DFT results

r2SCAN + T-matrix and Boltzmann transport run on 4H-carborundum, substitutional Bi on the Si site, polytype 4H, site Si_h, q = +1, N_def = 1E20 cm^-3, carrier scattering excluded, direction-averaged (remark: this method missed its lab check on dopants that give free carriers; the defect's scattering is probably a little low) finished: κL at 200 K = 178 W/(m K), κL at 400 K = 109 W/(m K), κL at 600 K = 80.2 W/(m K)